Simulation summary

Pt_Si + H near the Si3N4/Si(001) interface, 3.9 Å deep in Si, measured from interface 1 / DFT-HSE06 (remark: one site in one model; not checked against measurements) / passivation energy relative to H2 molecules (negative if exothermic) with the Fermi level at Si midgap 0.19 eV
an O dangling bond (backed by one Si) with added H near the interface of amorphous SiO2 on monolayer MoS2, 3.4 Å into the amorphous SiO2 from interface 2 / r2SCAN+rVV10 (remark: one site in one model; a lower structure may be missing; the same calculation in HSE06 missed its lab check) / passivation reaction energy (negative if exothermic) exchanging atoms with H2 molecules at a Fermi level at mid-gap of monolayer MoS2 -2.87 eV